PET-MAD-S 1.6+D3(BJ) (machine-learned potential) run on ordered Ba0.5Ca0.5F2 (R-3m, rhombohedral) finished: formation enthalpy = -4.22 eV atom⁻¹